Computed values

When Si-doped monoclinic ZrO2 (P21/c, 12.5% of cation sites) with the dopants successively filling adjacent cation planes perpendicular to the a axis of the polar phase (σ = 0, Zr28Si4O64 supercell) is calculated with DFT-LDA (remark: not checked against measurements), the energy relative to the polar o-phase (Pca2_1) is -7.8 meV per formula unit.
When antipolar orthorhombic (Pbca) HfO2 with In on 3.12% of the cation sites and Ta on 3.12% of the cation sites (stress-free, one quasi-random Hf30InTaO64 cell) is calculated with r2SCAN meta-GGA (remark: not checked against measurements), the energy relative to the polar o-phase (Pca2_1) is -15.9 meV per formula unit.